crystal  case  functional  remark  electric quadrupole interaction constant C_Q(⁶⁷Zn) [MHz]
amorphous InGaZnO4 (cooled at 3 K/ps)  Zn atom (bonded to 4 O at 1.87 to 2.13 Å), defect-free, quenched sample 2  r²SCAN with semicore states  such values missed their lab check; a learned potential made the glass  28.0